compound & case & method & remark & intrinsic-atomic-orbital (IAO) charge of Si (ground state) [e] \\
\hline
SiO2/Si(110) interface & Si atom (bonded to 1 O at 1.67 Å and 3 Si at 2.32 to 2.35 Å; 4.1 Å from the defect's centre; 1.0 Å into the Si from the interface) at a Si vacancy (charge 0; 1.0 Å into the Si from the interface) in a stack & HSE06 & one small model of the interface; atoms move off their sites & 0.47 \\